Computed values

formula & space group & method & result \\
\hline
monoclinic NiPd$_3$Cu$_6$ & P2$_1$/m & DFT-r2SCAN & V/N 12.4 Å³/atom \\
Li3InPu3S8 & R-3m & DFT-r2SCAN & magnitude of the Pu spin magnetic moment with spin-orbit coupling 4.32 Bohr magnetons; net spin magnetic moment including spin–orbit interaction 13.56 μB per formula unit \\
monoclinic Y$_2$NiSn$_2$ & C2/m & DFT-r2SCAN & μ_Ni 0.04 Bohr magnetons \\
tetragonal La$_2$MgAg$_3$Ga$_4$ & P-4m2 & DFT-r2SCAN & mean Bader charge on lanthanum atoms 1.53 e; mean Bader charge on magnesium atoms 1.46 e; mean Bader charge on silver atoms -0.84 e; mean Bader charge on gallium atoms -0.50 e \\